When Bi₃TaO₈ [P1̄] is calculated with G0W0 with spin-orbit coupling, the computed bandgap is 2.50 eV. We ran r2SCAN on Sc₃MgCo₂ [P4/mmm] and found that its shear modulus μ is 51 GPa and its elastic modulus is 123 GPa. When LiCaP [Pnma] is calculated with r2SCAN, the ΔE_f is -1.20 eV/atom. When aluminum phosphate [Cc] is calculated with r2SCAN, the B_0 is 47 GPa. When AlPO4 (berlinite, P3121) is measured, the bulk modulus is 29.3 GPa (298 K, adiabatic, constant electric field). When NaIn3 [Pnma] is calculated with r2SCAN, the crystallographic density D_x is 5.72 g cm⁻³, the formation energy with respect to competing phases is -4 meV atom⁻¹, the cohesive energy of the solid is 2.26 eV/atom and the DOS(E_F) is 0.33 per eV per atom. We ran r²SCAN+rVV10 on Li₂BeGeO₄ [Pc] and found that its ΔE_f is -2.41 eV/atom. When MAB phase Mn2AlB2 [Cmmm] is calculated with r2SCAN, the crystallographic density D_x is 5.49 g cm⁻³, the cohesive energy of the solid is 4.88 eV/atom and the DOS(E_F) is 0.36 per eV per atom. When ScTi₆Mn₈AlH₂ [P4/mmm] is calculated with r2SCAN, the net spin moment is 0.80 Bohr magnetons per atom. We ran r2SCAN on ScNbO₃ [P1] and found that its ΔE_f is -3.25 eV/atom. When Sr₆Y₂Al₄O₁₅ [C2] is calculated with r2SCAN, the volume is 14.4 Å3/atom. We ran r2SCAN on Fe₃Ni₂₄Ge₄Sb [Pm3̄m] and found that its crystallographic density D_x is 9.22 g cm⁻³, its formation energy with respect to competing phases is 36 meV atom⁻¹, its cohesive energy of the solid is 4.64 eV/atom and its DOS(E_F) is 0.69 per eV per atom. When Co7Si [Fm-3m] is calculated with PBEsol+DMFT at 600 K with a fixed double counting, the magnetic-ion contribution to the states at the poorer edge of the DMFT gap (0 if there is no gap or a wide band sets it) is 0.00 %.